First-principles data

Crystal & Space group & Case & Theory & Result \\
\hline
Ba$_2$NbO$_4$ & #139 & - & r2SCAN meta-GGA & calculated density 6.36 g/cc; energy relative to the most stable decomposition products 6 meV atom⁻¹; E$_{coh}$ 6.15 eV atom⁻¹; N(E$_F$) 0.30 per eV per atom \\
Fe$_3$Pd & #225 & $\mathrm{H_{i}}$ defect & r2SCAN meta-GGA & E$_{bind}$ (single H interstitial) -0.45 eV; volume occupied by a single inserted H atom 3.1 Å³; change in total cell magnetisation on addition of one hydrogen atom -0.47 μB; loss of net moment upon insertion of a single hydrogen atom 0.47 μB \\
Fe$_7$Hf$_2$ & #12 & - & r2SCAN meta-GGA & enthalpy of formation -0.15 eV atom⁻¹ \\
O$_6$Sc$_3$Zr & #206 & - & r²SCAN+rVV10 & cell volume per atom 12.2 Å³ per atom \\